We ran vdW-DF3-opt1 on intermetallic LaYMgAl (Imm2) and found that its computed VBM–CBM gap is 0.00 eV.
When InGa3Al3Sb7 (indium gallium aluminum antimonide) (R3m) is calculated with DFT (LDA), the computed VBM–CBM gap is 0.00 eV.